Computed values

RbCsO6 (Cmmm, No. 65) by DFT-r2SCAN -> wavenumber of the lowest-lying optical phonon at the Brillouin zone centre (negative if imaginary) 29.59 cm^-1
HfNi2Cu (I-4m2, No. 119) by DFT-PBEsol (remark: doubtful) -> ħω_p,c 3.432 eV
Ga7NP6 (R3m, No. 160) by DFT-r2SCAN -> cell volume per atom 19.0 Å^3/atom
ZrGa2Al (P4/mmm, No. 123) by DFT-HSE06 -> calculated E_gap 0.00 eV